We ran DFT (PBEsol) on the step along [1-210] (that of faces tilted towards (10-10)) on the (10-11) surface of Co (P63/mmc) (unreconstructed, terrace ending in a close pair of planes, one layer high, from the vicinal (30-32) surface with terraces 12.5 Å wide, second lowest-energy edge termination in PBEsol, whose least coordinated atom is Co with 6 neighbours) (remark: such dipoles came out smaller than the few measured ones) and found that its step dipole moment per repeat unit (positive when it reduces the work function) is 0.221 D.